DFT results

formula; symmetry; system; method; remark; result
Sc5Ag4In; P4/mmm; -; r2SCAN+SOC; -; DOS within ~0.2 eV of E_F 0.723 states/eV per atom
Ba6Mg2In(100); Fmmm; 12.1 Å film; r2SCAN; -; "mean nearest-neighbor separation 3.606 angstrom; film thickness measured between the outermost atomic centers 9.340 angstrom; min. internuclear distance 3.525 angstrom"
CaBe2N2(100); I4/mcm; 11.1 Å film; PBEsol; -; surface energy σ 2.59 J/m^2
InCoF6; R-3; neutral F vacancy, 32-atom cell; r2SCAN; -; "mean outward relaxation of the nearest neighbours around the defect 0.155 angstrom; maximum host-atom displacement 0.327 angstrom"
PbAt2; P63mc; -; rVV10; -; "reciprocal of the direction-averaged inverse hole effective mass 0.387 m0; G_Hill 7.14 GPa; Hill Young's modulus E_H 18.82 GPa; C11 25.92 GPa; C12 12.79 GPa"
In7GaTe2Se6; P3m1; neutral In monovacancy (VIn) (site 6 of 7), 48-atom cell; GAM; doubtful; "total spin magnetic moment of the cell 0.334 Bohr magnetons; largest single-site spin moment (m_max) 0.019 Bohr magnetons"
MnAg7AuCu2; Cm; -; MACE-MPA-0 (machine-learned potential); -; "G_Hill 27.56 GPa; Hill Young's modulus E_H 75.28 GPa; largest normal-mode wavenumber at the simulation cell's Brillouin-zone center 168.9 1/cm; E_mix (ref. MnAu8Cu2 and MnAg8Cu2, both C2/m) -13.92 meV atom⁻¹; Poisson's ratio from the Hill-averaged bulk and shear moduli 0.366; longitudinal wave speed c_L in a polycrystal 3.569 km s⁻¹"
Sc3Zn4Al2(110); C2/m; 7.7 Å film; TM; -; DOS within ~0.2 eV of E_F 0.819 states/eV per atom